Q: What does PBE give for Hg4SeTe3 (space group P-43m) (-3.6% uniaxial strain along [111])?
A: The strain energy is 6.452 meV per atom and the uniaxial stress (tension positive) is -1.629 GPa.

Q: What does r²SCAN give for AlTaO4 (space group Cmc2_1) (+6.75% shear strain between [001] and [010])?
A: The strain energy is 17.90 meV per atom and the shear component of the stress tensor is 7.028 GPa.

Task: estimate the PBE result for AlN (+1.2% uniaxial strain along [11-20]).
Answer: strain energy 1.454 meV per atom and uniaxial stress (tension positive) 3.719 GPa

Q: What does LDA give for AgCu (space group P4/mmm) (+3% uniaxial strain along [001], other dimensions held) (remark: doubtful: the k-mesh, or the interpolation on it, may be too coarse)?
A: The strain energy is 6.358 meV per atom and the uniaxial stress (tension positive) is 5.070 GPa.